Calculations on the La-Ni-Zn compound La2Ni2Zn (Immm) with r²SCAN yield a theoretical density of 7.52 g cm⁻³, an energy relative to the most stable decomposition products of 2 meV/atom, a cohesive energy (E_coh) of 4.05 eV per atom and a density of states at the Fermi energy of 0.77 per eV per atom.

Calculations on BaPbGaF7 (barium lead gallium fluoride) (C2/m) with r²SCAN yield a theoretical density of 5.65 g cm⁻³ and a cohesive energy (E_coh) of 4.57 eV per atom.

With PBE, we obtain for the La-Co compound La2Co (Pnnm) a theoretical density of 6.14 g cm⁻³, an energy relative to the most stable decomposition products of 14 meV/atom, a cohesive energy (E_coh) of 4.59 eV per atom and a density of states at the Fermi energy of 0.84 per eV per atom.

Calculations on Na5Lu6AuS12 (C2) with r²SCAN yield a theoretical density of 5.46 g cm⁻³, an energy relative to the most stable decomposition products of 28 meV/atom and a cohesive energy (E_coh) of 4.90 eV per atom.

With r²SCAN, we obtain for MgRh6As4 (magnesium rhodium arsenide) (P-6m2) a theoretical density of 9.37 g cm⁻³, an energy relative to the most stable decomposition products of 24 meV/atom, a cohesive energy (E_coh) of 4.74 eV per atom and a density of states at the Fermi energy of 0.44 per eV per atom.

With PBE, we obtain for Pa2O5 (protactinium oxide) (R-3m) a theoretical density of 9.34 g cm⁻³, an energy relative to the most stable decomposition products of -143 meV/atom and a cohesive energy (E_coh) of 7.79 eV per atom. Measurements on Pa2O5 (cubic fluorite-related, Fm-3m) find a density of 11.14 g/cm³.

With r²SCAN, we obtain for the Lu-Pt-In compound Lu5Pt2In (I4/mcm) a theoretical density of 11.90 g cm⁻³, an energy relative to the most stable decomposition products of 22 meV/atom, a cohesive energy (E_coh) of 5.33 eV per atom and a density of states at the Fermi energy of 0.97 per eV per atom.

Calculations on CsAgCu2S2 (cesium silver copper sulfide) (C2/m) with r2SCAN+rVV10 yield a theoretical density of 4.38 g cm⁻³, an energy relative to the most stable decomposition products of 42 meV/atom and a cohesive energy (E_coh) of 3.62 eV per atom.

Calculations on the Th-Cu-Sn compound ThCu2Sn (P63/mmc) with r²SCAN yield a theoretical density of 9.95 g cm⁻³, an energy relative to the most stable decomposition products of -10 meV/atom, a cohesive energy (E_coh) of 4.67 eV per atom and a density of states at the Fermi energy of 0.12 per eV per atom.

With r²SCAN, we obtain for VAs (Cmcm) a theoretical density of 6.39 g cm⁻³, an energy relative to the most stable decomposition products of -101 meV/atom, a cohesive energy (E_coh) of 4.43 eV per atom and a density of states at the Fermi energy of 0.29 per eV per atom. Experimentally, VAs (Pnma) has a density of 6.28 g/cm³.

Calculations on the Lu-Ni-Ga compound LuNiGa4 (Cmcm) with r²SCAN yield a theoretical density of 8.71 g cm⁻³, an energy relative to the most stable decomposition products of -2 meV/atom, a cohesive energy (E_coh) of 3.90 eV per atom and a density of states at the Fermi energy of 0.27 per eV per atom.

Calculations on K2ZnGe2O6 (C2221) with r²SCAN yield a theoretical density of 3.78 g cm⁻³, an energy relative to the most stable decomposition products of -18 meV/atom and a cohesive energy (E_coh) of 4.45 eV per atom.